DFT results

At the HSE06 level, mullite-type Mn2BiO5 shows a ΔEf of -1.6 eV atom⁻¹.

According to r²SCAN+rVV10, Cd2Ge2Sb3P (C2) has a ΔEf of 0.0 eV atom⁻¹.

At the r²SCAN+U level, ScWO4 (Cmmm) shows a ΔEf of -2.9 eV atom⁻¹.

At the r²SCAN+rVV10 level, Li(NH3)BH4 (lithium borohydride monoammoniate) (Pnma) shows a ΔEf of -0.4 eV atom⁻¹.

At the r2SCAN level, MgAl (I41/amd) shows a ΔEf of 0.0 eV atom⁻¹.

At the r2SCAN level, the lithium calcium nickel nitride Li3Ca2Ni3N3 (P-62m) shows a ΔEf of -0.5 eV atom⁻¹.

According to r2SCAN, the calcium cobalt boride CaCo2B2 (I4/mmm) has a ΔEf of -0.3 eV atom⁻¹.

At the r2SCAN level, the Hf-Fe-Co compound Hf3FeCo8 (R3m) shows a ΔEf of -0.2 eV atom⁻¹.

At the r2SCAN level, the scandium hafnium nitride ScHf2N3 (P-3m1) shows a ΔEf of -2.0 eV atom⁻¹.

According to r2SCAN, C2H7B7P2ICl (P21/c) has a ΔEf of -0.2 eV atom⁻¹.

According to vdW-DF-cx, Ge3As2Se6 (R-3m) has a ΔEf of -0.2 eV atom⁻¹.

According to r2SCAN, BaCd2(PO4)2 (R-3) has a ΔEf of -2.4 eV atom⁻¹.

At the r2SCAN level, Al5C3N (P63mc) shows a ΔEf of -0.5 eV atom⁻¹.

At the r2SCAN level, the potassium yttrium copper selenide KY2CuSe4 (Cmcm) shows a ΔEf of -1.8 eV atom⁻¹.

At the r2SCAN level, the Fe-Ni-Zn compound FeNi4Zn3 (P4/mmm) shows a ΔEf of -0.2 eV atom⁻¹.

At the r2SCAN level, the Sr-Y-Rh compound SrY2Rh9 (R-3m) shows a ΔEf of -0.5 eV atom⁻¹.

At the r2SCAN level, Ca2Mn2Ni15 (R-3m) shows a ΔEf of -0.1 eV atom⁻¹.

According to r2SCAN, the titanium molybdenum nitride Ti4MoN4 (I4/m) has a ΔEf of -1.6 eV atom⁻¹.

According to HSE06, Ga4SnSb2Te (I-4) has a ΔEf of -0.2 eV atom⁻¹.

At the r2SCAN level, the calcium zirconium antimonide CaZrSb (P4/nmm) shows a ΔEf of -0.9 eV atom⁻¹.

According to r2SCAN, bismite (bismuth oxide) has a ΔEf of -1.3 eV atom⁻¹. As measured, it has a formation enthalpy of -574 kJ/mol (monoclinic, 298 K).

At the r²SCAN+U level, the aluminum chromium fluoride AlCrF5 (Immm) shows a ΔEf of -3.4 eV atom⁻¹.

At the r2SCAN level, C15 Ru2La (non-spin-polarized) shows a ΔEf of -0.1 eV atom⁻¹.

At the r2SCAN level, AcTaO4 (Cmc21) shows a ΔEf of -3.5 eV atom⁻¹.

At the r²SCAN+rVV10 level, GeSe (Cmcm) shows a ΔEf of -0.2 eV atom⁻¹. Measurements on GeSe (Pnma) find a formation enthalpy of -50.3 kJ/mol (298.15 K, fluorine combustion calorimetry).

According to r2SCAN, the calcium cobalt ruthenium boride Ca2CoRu3B4 (P-4m2) has a ΔEf of -0.4 eV atom⁻¹.

At the r2SCAN level, the potassium copper telluride KCuTe (P63/mmc) shows a ΔEf of -0.7 eV atom⁻¹.

At the r2SCAN level, the titanium vanadium nitride TiVN (Pmn21) shows a ΔEf of -1.3 eV atom⁻¹.

At the r2SCAN level, the hafnium germanide Hf3Ge2 (P4/mbm) shows a ΔEf of -0.8 eV atom⁻¹.

According to r2SCAN, the barium magnesium oxide BaMg2O3 (P-3m1) has a ΔEf of -2.6 eV atom⁻¹.

At the r2SCAN level, the Re-Be compound Re2Be (I4/mcm) shows a ΔEf of -0.3 eV atom⁻¹.

According to revTPSS, CeNi6Zn6 (Immm) has a ΔEf of -0.3 eV atom⁻¹.